Computed values

When lutetium-doped Hf₀.₅Zr₀.₅O₂ in the polar Pca2_1 phase, Lu on 12.5% of cation sites with compensating V_O on 3.12% of O sites (fully relaxed Hf₁₄Zr₁₄Lu₄O₆₂ supercell, one special quasi-random structure) is calculated with DFT (r2SCAN) (remark: not checked against measurements), the polycrystalline bulk modulus in the Hill approximation is 205 GPa and the isotropic aggregate shear modulus, (G_V + G_R)/2 is 91 GPa. When CH₃CH₂CHC(ads) → CH₃CHCHC(ads) + H(ads) on the Ru(101̄1) surface is calculated with harmonic transition-state theory on rev-vdW-DF2 (remark: this method missed its lab check on barriers), the log10(k_f/s⁻¹) at 200 °C is 11.6, the log10(k_f/s⁻¹) at 300 °C is 11.8, the log10(k_f/s⁻¹) at 400 °C is 12.0 and the log10 of the reverse rate constant in s⁻¹ at 300 °C, per site at unit coverages is 6.7. We ran rev-vdW-DF2 on the reaction Ta(N(CH3)2)3(NH)* → Ta(N(CH3)2)3* + NH* on N-terminated ε-TaN(10-11) (remark: the saddle has no imaginary mode on a rigid slab) and found that its d_TS(Ta-N), breaking bond is 3.30 angstrom, its net Bader charge of the adsorbate at the transition state is -0.70 e and its zero-point energy correction to the forward activation energy is -0.02 eV. When H_O (one H on an O site) in amorphous Ga₂O₃ (Ga–H–Ga bridge in charge state 0, bonds of 1.75 and 1.78 Å, min. H···O separation 2.38 Å) is calculated with DFT (r2SCAN) (remark: a learned potential made the glass), the net Bader charge of H is -0.48 e. When an In atom (neighbours O at 2.04, 2.05, 2.05 and 2.15 Å; nearest metal Ga at 3.10 Å; 4.89 Å from the defect) at an O vacancy (charge +1; the missing O was bonded to 1 In and 2 Ga; nearest metals In at 1.9 Å, Ga at 1.9 Å, Ga at 2.3 Å, Ga at 3.1 Å and Ga at 3.7 Å) in amorphous In-Ga oxide (In:Ga = 1:2) is calculated with LAK on r2SCAN geometries (remark: a learned potential made the glass; this form is never the stable one in HSE06), the spin-up minus spin-down s-electron count in the atomic PAW sphere is 0.003 electrons, the l = 1 projected spin population in the atom's PAW augmentation sphere is 0.001 electrons and the spin-up minus spin-down d occupation in the atom's PAW sphere is 0.000 electrons. When a Na-on-C substitution in 4H-silicon carbide (4H polytype, hexagonal C site, charge state +3, Na relaxed off-center, resembling a vacancy-interstitial pair, free-carrier scattering neglected, defect concentration 1×10²⁰ cm⁻³) is calculated with r2SCAN + T-matrix and Boltzmann transport (remark: this method missed its lab check on dopants that give free carriers), the average phonon-defect scattering rate at 2 THz due to the mass difference only is 0.011 ns⁻¹, the average phonon-defect scattering rate at 3 THz due to the mass difference only is 0.057 ns⁻¹, the average phonon-defect scattering rate at 4 THz due to the mass difference only is 0.19 ns⁻¹, the average phonon-defect scattering rate at 6 THz due to the mass difference only is 1.2 ns⁻¹, the average phonon-defect scattering rate at 8 THz due to the mass difference only is 7.1 ns⁻¹ and the average phonon-defect scattering rate at 12 THz due to the mass difference only is 6.0 ns⁻¹. When aqueous [Ti(SO3)(OH)2(H2O)2] (distorted octahedral, singlet, ligand bound by 2 O; ligand, in any protonation state: sulfite) is calculated with B3LYP-D4/C-PCM with no outer waters, the min. Ti–O bond length (ligand O) is 1.963 angstrom, the longest bond length from Ti to the ligand's O is 2.029 Å, the Ti–OH distance is 1.811 angstrom, the minimum Ti–O(H2O) bond distance is 2.131 angstrom and the d_max(Ti–OH2) is 2.208 angstrom. We ran PBEsol + Boltzmann transport with electron-phonon scattering on fluorite-type PtSn₂ (remark: the same calculation in r2SCAN missed its lab check) and found that its phonon-limited electrical resistivity at 295 K is 11.6 μΩ·cm and its phonon-limited electron mean free path at 295 K, calculated as ρλ divided by the phonon-limited resistivity is 12.0 nm.